- crystalline germanium (Fd-3m) with 3.4×10²⁰ cm⁻³ of sulfur impurities occupying 0.781% of the lattice sites, neutral dopants in a periodic supercell, undoped r2SCAN lattice parameters, without SOC, CBM taken at L: LAK on r2SCAN geometries (remark: not checked against measurements; its carriers are neither clearly free nor bound) energy of the conduction valley at Γ relative to the band edge (undoped host) 0.032 eV, change on doping in the energy of the conduction valley at Γ relative to the band edge 0.016 eV, energy of the conduction valley at 0.81 of the way from Γ to X relative to the band edge (undoped host) 0.300 eV, change on doping in the energy of the conduction valley at 0.81 of the way from Γ to X relative to the band edge 0.032 eV
- GaAlAs2:Si (P-4m2, 6.25% of As sites, [Si] = 1.4×10²¹ cm⁻³), ordered alloy, neutral dopants in a periodic supercell, undoped r2SCAN lattice parameters, without SOC: LAK on r2SCAN geometries (remark: not checked against measurements) energy of the conduction valley at Γ relative to the band edge (undoped host) 0.142 eV, change on doping in the energy of the conduction valley at Γ relative to the band edge 0.022 eV, energy of the conduction valley at 0.94 of the way from Γ to M relative to the band edge (undoped host) 0.247 eV, change on doping in the energy of the conduction valley at 0.94 of the way from Γ to M relative to the band edge -0.040 eV